Calculated properties

compound & symmetry & theory & remark & result \\
\hline
KRbNa2S2 & P4mm & WC & - & mh* (harmonic average over directions) 1.384 m0; arithmetic mean of the Voigt and Reuss shear moduli 12.88 GPa; Hill-averaged Young's modulus 32.91 GPa; elastic stiffness c11 46.66 GPa; elastic stiffness c12 6.68 GPa \\
SrScPO & No. 26 & SG4 & - & mh* (harmonic average over directions) 0.473 m0; arithmetic mean of the Voigt and Reuss shear moduli 11.81 GPa; Hill-averaged Young's modulus 33.01 GPa; Poisson's ratio νH in the Hill approximation 0.398; polycrystalline longitudinal elastic wave velocity vl 4.640 km/s; isotropic aggregate VS 1.912 km/s \\
BaMg2S3 & No. 164 & OFR2 & - & mh* (harmonic average over directions) 0.492 m0 \\
Bi2Sb2S3Se3 & No. 160 & LDA & doubtful & mh* (harmonic average over directions) 1.653 m0 \\
SrPb3O4 & Pm & HSE06 & - & mh* (harmonic average over directions) 0.904 m0 \\
SrLi2SiTe4 & I222 & PBEsol & - & mh* (harmonic average over directions) 0.416 m0; arithmetic mean of the Voigt and Reuss shear moduli 14.07 GPa; Hill-averaged Young's modulus 36.36 GPa; Poisson's ratio νH in the Hill approximation 0.292; polycrystalline longitudinal elastic wave velocity vl 3.230 km/s \\
K3AuSeS & No. 161 & r2SCAN & doubtful & mh* (harmonic average over directions) 2.814 m0 \\
Sr2H2O2ClBr & P3m1 & r2SCAN & - & mh* (harmonic average over directions) 1.452 m0 \\
Ba7SrO8 & P-6m2 & PBEsol+D3(BJ) & - & mh* (harmonic average over directions) 0.827 m0; highest Γ-point phonon frequency of the simulation cell 451.0 cm-1; mixing energy relative to BaO and SrO in the P63/mmc structure 11.56 meV per atom \\
LiPbP & No. 129 & r2SCAN & - & mh* (harmonic average over directions) 0.161 m0 \\
BaSrW2O8 & No. 82 & r2SCAN & - & mh* (harmonic average over directions) 2.702 m0; arithmetic mean of the Voigt and Reuss shear moduli 30.13 GPa; Hill-averaged Young's modulus 78.74 GPa; highest Γ-point phonon frequency of the simulation cell 934.9 cm-1; mixing energy relative to BaWO4 and SrWO4 in the I41/a structure 9.603 meV per atom; Poisson's ratio νH in the Hill approximation 0.307 \\
Ba2Sr2SbBr5 & Immm & r2SCAN+D3(BJ)-ATM & - & mh* (harmonic average over directions) 0.648 m0; highest Γ-point phonon frequency of the simulation cell 145.7 cm-1 \\
Sr2Y2AgAuSe6 & No. 38 & PBEsol & - & mh* (harmonic average over directions) 0.343 m0; arithmetic mean of the Voigt and Reuss shear moduli 16.33 GPa; Hill-averaged Young's modulus 44.31 GPa; highest Γ-point phonon frequency of the simulation cell 191.0 cm-1; mixing energy relative to SrYAgSe3 and SrYAuSe3 in the Cmcm structure -0.466 meV per atom; Poisson's ratio νH in the Hill approximation 0.357 \\
BeCuGaTe3 & No. 8 & PBEsol & - & mh* (harmonic average over directions) 0.218 m0; arithmetic mean of the Voigt and Reuss shear moduli 30.31 GPa; Hill-averaged Young's modulus 77.32 GPa; Poisson's ratio νH in the Hill approximation 0.275; polycrystalline longitudinal elastic wave velocity vl 4.107 km/s \\
RbBaSrTlI6 & No. 146 & r2SCAN & doubtful & mh* (harmonic average over directions) 2.595 m0 \\
Pb4CdTeSe4 & No. 87 & r2SCAN & - & mh* (harmonic average over directions) 0.320 m0; highest Γ-point phonon frequency of the simulation cell 133.8 cm-1 \\
KNa3TiS4 & No. 215 & PBEsol & - & mh* (harmonic average over directions) 3.212 m0; arithmetic mean of the Voigt and Reuss shear moduli 3.86 GPa; Hill-averaged Young's modulus 10.71 GPa; elastic stiffness c11 33.20 GPa; elastic stiffness c12 7.38 GPa \\
Al2PAs & No. 166 & r2SCAN & - & mh* (harmonic average over directions) 0.200 m0 \\
Cs2PbCl5Br & I4mm & r2SCAN & doubtful & mh* (harmonic average over directions) 1.471 m0 \\
Li2MgZnN2 & No. 160 & PBEsol & - & mh* (harmonic average over directions) 0.465 m0; arithmetic mean of the Voigt and Reuss shear moduli 87.00 GPa; Hill-averaged Young's modulus 207.5 GPa; elastic stiffness c11 225.0 GPa; elastic stiffness c12 50.14 GPa \\
H2AlCoO4 & Cm & rVV10 & doubtful: two programs disagree under rVV10 & mh* (harmonic average over directions) 3.749 m0 \\
RbHBrI & No. 6 & MS0 & doubtful & mh* (harmonic average over directions) 1.026 m0 \\
MgHgSi2Sb4 & No. 82 & TASK & - & mh* (harmonic average over directions) 0.158 m0 \\
Cs3ClI2 & P-3m1 & TM & - & mh* (harmonic average over directions) 1.695 m0 \\